Relaxed structures from a DFT study of RuH2(PF3) adsorbed on Al/Ru-terminated RuAl(110)

They can include metastable forms and reference structures, such as a clean host or a free molecule. Learned potentials proposed many of the starting structures, and made any amorphous part.

A slab (Al32F3H2PRu33), relaxed in rev-vdW-DF2 with the first 32 atoms held:
71
Lattice="10.3674 0 0 -3.4558 9.7744 0 0 0 25" pbc="T T F"
Ru 0.864 1.222 6
Al 3.456 1.222 6
Ru 6.048 1.222 6
Al 8.639 1.222 6
Al 0 3.665 6
Ru 2.592 3.665 6
Al 5.184 3.665 6
Ru 7.776 3.665 6
Ru -0.864 6.109 6
Al 1.728 6.109 6
Ru 4.32 6.109 6
Al 6.912 6.109 6
Al -1.728 8.553 6
Ru 0.864 8.553 6
Al 3.456 8.553 6
Ru 6.048 8.553 6
Al 0 0 8.116
Ru 2.592 0 8.116
Al 5.184 0 8.116
Ru 7.776 0 8.116
Ru -0.864 2.444 8.116
Al 1.728 2.444 8.116
Ru 4.32 2.444 8.116
Al 6.912 2.444 8.116
Al -1.728 4.887 8.116
Ru 0.864 4.887 8.116
Al 3.456 4.887 8.116
Ru 6.048 4.887 8.116
Ru -2.592 7.331 8.116
Al 0 7.331 8.116
Ru 2.592 7.331 8.116
Al 5.184 7.331 8.116
Ru 0.86 1.227 10.204
Al 3.447 1.223 10.207
Ru 6.035 1.204 10.19
Al 8.647 1.235 10.245
Al -0.01 3.657 10.228
Ru 2.592 3.668 10.223
Al 5.194 3.676 10.245
Ru 7.777 3.667 10.242
Ru -0.855 6.122 10.19
Al 1.738 6.111 10.201
Ru 4.327 6.107 10.204
Al 6.907 6.097 10.228
Ru 0.861 8.548 10.204
Al 3.46 8.545 10.206
Al -1.729 8.563 10.2
Ru 6.05 8.554 10.224
Al 0.001 0.07 12.344
Al 6.802 2.287 12.277
Ru 4.234 2.439 12.299
Ru 0.937 4.891 12.282
Al 3.517 4.913 12.345
Al -1.635 5.025 12.302
Al 0 7.329 12.334
Ru 2.578 7.337 12.296
Ru -2.611 7.405 12.281
Ru 4.343 9.691 12.299
Ru -0.855 9.763 12.296
Al 1.72 9.765 12.324
Al 1.668 2.417 12.35
Ru 9.478 2.497 12.447
Ru 6.102 4.878 12.449
Al 5.181 7.265 12.352
Ru 7.651 3.502 14.109
H 9.185 2.622 14.237
H 6.286 4.641 14.236
P 6.934 2.381 15.836
F 7.284 0.839 15.932
F 5.373 2.248 16.057
F 7.326 2.775 17.316

A slab (Al32F3H2PRu33), relaxed in rev-vdW-DF2 with the first 32 atoms held:
71
Lattice="10.3674 0 0 -3.4558 9.7744 0 0 0 25" pbc="T T F"
Ru 0.864 1.222 6
Al 3.456 1.222 6
Ru 6.048 1.222 6
Al 8.639 1.222 6
Al 0 3.665 6
Ru 2.592 3.665 6
Al 5.184 3.665 6
Ru 7.776 3.665 6
Ru -0.864 6.109 6
Al 1.728 6.109 6
Ru 4.32 6.109 6
Al 6.912 6.109 6
Al -1.728 8.553 6
Ru 0.864 8.553 6
Al 3.456 8.553 6
Ru 6.048 8.553 6
Al 0 0 8.116
Ru 2.592 0 8.116
Al 5.184 0 8.116
Ru 7.776 0 8.116
Ru -0.864 2.444 8.116
Al 1.728 2.444 8.116
Ru 4.32 2.444 8.116
Al 6.912 2.444 8.116
Al -1.728 4.887 8.116
Ru 0.864 4.887 8.116
Al 3.456 4.887 8.116
Ru 6.048 4.887 8.116
Ru -2.592 7.331 8.116
Al 0 7.331 8.116
Ru 2.592 7.331 8.116
Al 5.184 7.331 8.116
Al 8.667 1.27 10.136
Al 1.691 6.067 10.136
Ru 0.878 1.225 10.213
Al 3.469 1.212 10.186
Al -0.001 3.666 10.215
Ru 2.593 3.651 10.212
Al 5.182 3.663 10.217
Ru 7.772 3.682 10.21
Ru -0.881 6.107 10.21
Al 6.886 6.127 10.186
Al -1.726 8.556 10.217
Ru 6.074 1.202 10.251
Ru 4.28 6.125 10.266
Ru 0.892 8.534 10.251
Al 3.456 8.553 10.253
Ru 6.02 8.585 10.266
Ru 2.64 0.058 12.3
Ru 7.9 0.202 12.336
Ru 4.282 2.378 12.299
Ru 9.485 2.421 12.294
Al 3.524 4.793 12.348
Ru 0.88 4.913 12.294
Ru 6.098 4.919 12.289
Ru 2.443 7.145 12.336
Ru 7.762 7.273 12.289
Al -3.345 9.742 12.349
Al 1.68 2.478 12.361
Al 6.845 2.518 12.353
Al -1.678 4.852 12.359
Al 5.19 7.327 12.409
Al -0.092 7.369 12.352
Al 1.782 9.735 12.386
Ru 3.685 8.391 14.087
H 8.008 0.168 14.181
H 2.518 7.055 14.185
P 4.787 7.599 15.803
F 4.989 6.034 15.922
F 6.299 8.019 16.001
F 4.302 7.857 17.287

A slab (Al32F3H2PRu33), relaxed in rev-vdW-DF2 with the first 32 atoms held:
71
Lattice="10.3674 0 0 -3.4558 9.7744 0 0 0 25" pbc="T T F"
Ru 0.864 1.222 6
Al 3.456 1.222 6
Ru 6.048 1.222 6
Al 8.639 1.222 6
Al 0 3.665 6
Ru 2.592 3.665 6
Al 5.184 3.665 6
Ru 7.776 3.665 6
Ru -0.864 6.109 6
Al 1.728 6.109 6
Ru 4.32 6.109 6
Al 6.912 6.109 6
Al -1.728 8.553 6
Ru 0.864 8.553 6
Al 3.456 8.553 6
Ru 6.048 8.553 6
Al 0 0 8.116
Ru 2.592 0 8.116
Al 5.184 0 8.116
Ru 7.776 0 8.116
Ru -0.864 2.444 8.116
Al 1.728 2.444 8.116
Ru 4.32 2.444 8.116
Al 6.912 2.444 8.116
Al -1.728 4.887 8.116
Ru 0.864 4.887 8.116
Al 3.456 4.887 8.116
Ru 6.048 4.887 8.116
Ru -2.592 7.331 8.116
Al 0 7.331 8.116
Ru 2.592 7.331 8.116
Al 5.184 7.331 8.116
Ru 0.869 1.215 10.196
Al 3.458 1.23 10.221
Ru 6.046 1.219 10.197
Al 8.65 1.241 10.229
Al -0.01 3.646 10.21
Ru 2.584 3.663 10.21
Al 5.176 3.67 10.249
Ru 7.77 3.678 10.226
Ru -0.856 6.101 10.208
Al 1.738 6.112 10.217
Ru 4.332 6.106 10.229
Al 6.914 6.126 10.23
Al -1.739 8.544 10.195
Al 3.45 8.549 10.214
Ru 0.857 8.554 10.2
Ru 6.04 8.566 10.21
Al 5.173 0.017 12.33
Al -0.005 0.057 12.327
Al 1.725 2.378 12.333
Al 6.861 2.395 12.289
Ru 4.263 2.456 12.324
Ru 0.872 4.84 12.275
Al 3.415 4.916 12.324
Al -1.742 4.986 12.33
Al 0.008 7.288 12.333
Ru -2.606 7.402 12.339
Ru 2.558 7.361 12.31
Al 5.137 7.365 12.302
Ru -0.856 9.708 12.271
Ru 4.32 9.769 12.29
Ru -0.848 2.487 12.442
Ru 5.981 4.888 12.537
H 6.554 6.431 13.287
Ru 7.986 3.489 14.13
H -0.746 2.598 14.203
P 5.72 4.084 14.615
F 4.919 2.724 14.949
F 4.657 5.037 15.361
F 6.649 4.075 16.026

A slab (Al32F3H2PRu33), relaxed in rev-vdW-DF2 with the first 32 atoms held:
71
Lattice="10.3674 0 0 -3.4558 9.7744 0 0 0 25" pbc="T T F"
Ru 0.864 1.222 6
Al 3.456 1.222 6
Ru 6.048 1.222 6
Al 8.639 1.222 6
Al 0 3.665 6
Ru 2.592 3.665 6
Al 5.184 3.665 6
Ru 7.776 3.665 6
Ru -0.864 6.109 6
Al 1.728 6.109 6
Ru 4.32 6.109 6
Al 6.912 6.109 6
Al -1.728 8.553 6
Ru 0.864 8.553 6
Al 3.456 8.553 6
Ru 6.048 8.553 6
Al 0 0 8.116
Ru 2.592 0 8.116
Al 5.184 0 8.116
Ru 7.776 0 8.116
Ru -0.864 2.444 8.116
Al 1.728 2.444 8.116
Ru 4.32 2.444 8.116
Al 6.912 2.444 8.116
Al -1.728 4.887 8.116
Ru 0.864 4.887 8.116
Al 3.456 4.887 8.116
Ru 6.048 4.887 8.116
Ru -2.592 7.331 8.116
Al 0 7.331 8.116
Ru 2.592 7.331 8.116
Al 5.184 7.331 8.116
Ru 0.852 1.204 10.19
Al 3.464 1.234 10.245
Ru 6.044 1.227 10.204
Al 8.632 1.222 10.207
Al 0.011 3.676 10.245
Ru 2.594 3.667 10.242
Al 5.175 3.656 10.227
Ru 7.776 3.667 10.223
Ru -0.857 6.106 10.204
Al 1.724 6.097 10.228
Ru 4.329 6.122 10.19
Al 6.922 6.111 10.202
Al -1.723 8.545 10.206
Ru 6.046 8.548 10.204
Ru 0.867 8.553 10.224
Al 3.456 8.563 10.199
Al 5.184 0.072 12.343
Al 1.621 2.287 12.277
Al 6.855 2.416 12.349
Ru 9.42 2.439 12.299
Al -1.67 4.913 12.346
Ru 6.118 4.888 12.282
Al 3.545 5.026 12.302
Al 5.186 7.328 12.334
Ru 7.763 7.338 12.296
Ru 2.575 7.407 12.281
Ru -0.84 9.69 12.298
Ru 4.328 9.761 12.297
Al 6.903 9.766 12.324
Ru 4.296 2.5 12.446
Ru 0.915 4.875 12.45
Al 0 7.263 12.353
Ru 2.461 3.508 14.111
H 4.001 2.649 14.237
H 1.077 4.636 14.233
F 2.13 0.781 15.843
P 1.816 2.334 15.831
F 0.268 2.229 16.143
F 2.31 2.654 17.299

A slab (Al32F3H2PRu33), relaxed in rev-vdW-DF2 with the first 32 atoms held:
71
Lattice="10.3674 0 0 -3.4558 9.7744 0 0 0 25" pbc="T T F"
Ru 0.864 1.222 6
Al 3.456 1.222 6
Ru 6.048 1.222 6
Al 8.639 1.222 6
Al 0 3.665 6
Ru 2.592 3.665 6
Al 5.184 3.665 6
Ru 7.776 3.665 6
Ru -0.864 6.109 6
Al 1.728 6.109 6
Ru 4.32 6.109 6
Al 6.912 6.109 6
Al -1.728 8.553 6
Ru 0.864 8.553 6
Al 3.456 8.553 6
Ru 6.048 8.553 6
Al 0 0 8.116
Ru 2.592 0 8.116
Al 5.184 0 8.116
Ru 7.776 0 8.116
Ru -0.864 2.444 8.116
Al 1.728 2.444 8.116
Ru 4.32 2.444 8.116
Al 6.912 2.444 8.116
Al -1.728 4.887 8.116
Ru 0.864 4.887 8.116
Al 3.456 4.887 8.116
Ru 6.048 4.887 8.116
Ru -2.592 7.331 8.116
Al 0 7.331 8.116
Ru 2.592 7.331 8.116
Al 5.184 7.331 8.116
Al 3.419 1.18 10.136
Al 6.939 6.157 10.136
Ru 0.847 1.219 10.21
Al 8.614 1.239 10.186
Al 0.002 3.668 10.217
Ru -0.85 6.112 10.213
Al 1.741 6.099 10.186
Ru 0.865 8.538 10.212
Al 3.454 8.55 10.217
Al -1.729 8.553 10.214
Ru 6.044 8.57 10.21
Ru 6.008 1.238 10.266
Ru 2.62 3.647 10.251
Al 5.184 3.665 10.253
Ru 7.747 3.698 10.266
Ru 4.346 6.089 10.251
Ru 2.608 0.025 12.294
Ru 7.826 0.033 12.289
Ru 4.17 2.258 12.335
Ru 9.489 2.385 12.289
Al -1.617 4.854 12.349
Ru 0.912 4.945 12.299
Ru 6.173 5.09 12.335
Ru 2.553 7.266 12.299
Ru 7.757 7.308 12.294
Al 1.796 9.681 12.349
Al 6.917 2.44 12.411
Al 1.635 2.482 12.352
Al 3.51 4.849 12.386
Al -0.048 7.365 12.361
Al 5.117 7.405 12.352
Al -3.406 9.739 12.359
Ru 5.408 3.507 14.085
H 4.238 2.171 14.182
H 6.277 5.055 14.183
P 6.498 2.732 15.816
F 6.656 1.166 15.98
F 8.024 3.113 15.991
F 6.034 3.049 17.295

A slab (Al32F3H2PRu33), relaxed in rev-vdW-DF2 with the first 32 atoms held:
71
Lattice="10.3674 0 0 -3.4558 9.7744 0 0 0 25" pbc="T T F"
Ru 0.864 1.222 6
Al 3.456 1.222 6
Ru 6.048 1.222 6
Al 8.639 1.222 6
Al 0 3.665 6
Ru 2.592 3.665 6
Al 5.184 3.665 6
Ru 7.776 3.665 6
Ru -0.864 6.109 6
Al 1.728 6.109 6
Ru 4.32 6.109 6
Al 6.912 6.109 6
Al -1.728 8.553 6
Ru 0.864 8.553 6
Al 3.456 8.553 6
Ru 6.048 8.553 6
Al 0 0 8.116
Ru 2.592 0 8.116
Al 5.184 0 8.116
Ru 7.776 0 8.116
Ru -0.864 2.444 8.116
Al 1.728 2.444 8.116
Ru 4.32 2.444 8.116
Al 6.912 2.444 8.116
Al -1.728 4.887 8.116
Ru 0.864 4.887 8.116
Al 3.456 4.887 8.116
Ru 6.048 4.887 8.116
Ru -2.592 7.331 8.116
Al 0 7.331 8.116
Ru 2.592 7.331 8.116
Al 5.184 7.331 8.116
Ru 0.875 1.225 10.215
Al 3.468 1.232 10.203
Ru 6.054 1.218 10.207
Al 8.648 1.216 10.196
Al 0 3.655 10.212
Ru 2.581 3.672 10.214
Al 5.18 3.658 10.206
Ru 7.78 3.652 10.224
Ru -0.848 6.1 10.238
Al 1.738 6.118 10.209
Ru 4.326 6.103 10.214
Al 6.911 6.117 10.224
Al 3.451 8.544 10.226
Al -1.735 8.552 10.215
Ru 0.856 8.562 10.203
Ru 6.044 8.556 10.219
Al 0.016 0.046 12.336
Ru 2.636 0.02 12.282
Ru 7.779 0.04 12.285
Al 1.774 2.421 12.315
Ru 4.341 2.434 12.3
Al 6.917 2.468 12.34
Al 3.398 4.866 12.347
Ru 5.948 4.885 12.294
Al 8.48 4.981 12.288
Al -0.017 7.332 12.316
Ru 2.575 7.315 12.306
Al 1.761 9.755 12.346
Ru -0.833 2.463 12.402
Ru 0.843 4.859 12.408
Al 5.155 7.361 12.354
Ru 7.737 7.407 12.455
H -0.526 2.454 14.182
H 0.909 4.782 14.198
Ru -0.718 4.154 14.254
P -2.429 7.223 14.593
F -1.331 6.145 15.288
F 6.75 6.731 15.529
F -1.96 8.416 15.532
